{"formula": "I-copper tungsten sulfide", "sg": "I-42m", "xc": "r2SCAN+rVV10", "shear modulus [GPa]": 22, "Young's modulus [GPa]": 53}
{"formula": "tetragonal GaMg2CuSe4", "sg": "I-42m", "xc": "r2SCAN", "shear modulus [GPa]": 22, "Young's modulus [GPa]": 59}
{"formula": "hexagonal TaScN2", "sg": "P63/mmc", "xc": "r2SCAN", "shear modulus [GPa]": 212, "Young's modulus [GPa]": 512}
{"formula": "Sr3P14", "sg": "P21/c", "xc": "r2SCAN", "shear modulus [GPa]": 15, "Young's modulus [GPa]": 37}
{"formula": "monoclinic ordered Ga0.75Al0.25N", "sg": "Pm", "xc": "r2SCAN+rVV10", "shear modulus [GPa]": 118, "Young's modulus [GPa]": 296}
{"formula": "Ca2Ru2O7", "sg": "Fd-3m", "xc": "r2SCAN", "shear modulus [GPa]": 95, "Young's modulus [GPa]": 240}
{"formula": "tetragonal cesium tetraperoxotantalate", "sg": "I-42m", "xc": "r2SCAN", "shear modulus [GPa]": 12, "Young's modulus [GPa]": 32}
{"formula": "orthorhombic PbCs2O3", "sg": "Cmcm", "xc": "r2SCAN", "shear modulus [GPa]": 13, "Young's modulus [GPa]": 34}
{"formula": "Pb2Ga2S5", "sg": "Pbca", "xc": "r2SCAN+rVV10", "shear modulus [GPa]": 26, "Young's modulus [GPa]": 65}
{"formula": "triclinic CrZn3O6", "sg": "P-1", "xc": "r2SCAN+rVV10", "shear modulus [GPa]": 40, "Young's modulus [GPa]": 106}
{"formula": "Ca3Ga11", "sg": "Immm", "xc": "r2SCAN+rVV10", "shear modulus [GPa]": 18, "Young's modulus [GPa]": 49}
{"formula": "monoclinic Tl3BS3", "sg": "P21/m", "xc": "r2SCAN", "shear modulus [GPa]": 6, "Young's modulus [GPa]": 17}